[rev-vdW-DF2] HfW2O8 in P-3m1, +1% biaxial strain in the (0001) plane: out-of-plane strain normal to (0001) = -3.449 %